Simulation summary

| Crystal | Case | Method | Energy relative to the diamond cubic phase [meV/atom] |
|---|---|---|---|
| 2H-Ge | started as lonsdaleite | r²SCAN-L | 12.94 |